Simulation summary

Pt substituting for Ni (next to 8 Ni and 4 Si) in Ni6GaSi [P4/mmm] (4.17% Pt) was studied in DFT (PBEsol), where its net spin moment of the cell equals 2.703 μB and its largest spin moment on one atom equals 0.129 μB.
ordered In₀.₇₅Ga₀.₂₅Te [I422] was studied in optB86b-vdW (remark: doubtful: it includes the strain energy of another functional's geometry), where its formation energy equals -0.24 eV/atom.